First-principles data

We ran r²SCAN+rVV10 on a vertical palladium disulfide/WSSe heterostructure of monolayers and found that its interlayer adhesion energy is 16.72 meV/Å^2, its interlayer spacing is 3.334 Å and its interface dipole energy is 0.025 eV.